DFT results

- Sc4Ir5In (R-3m): PBE V/N 16.8 Å³ per atom